DFT results

crystal & space group & method & magnetization M [μB/atom] \\
\hline
YFeIr & Imma & r²SCAN & 0.90 \\
Cr4Ni & Fmmm & r²SCAN & 0.00 \\
Ti2MnIn & P4/mmm & r²SCAN & 0.00 \\
Rb4Ni3F10 & I4/mmm & r2SCAN+U & 0.00 \\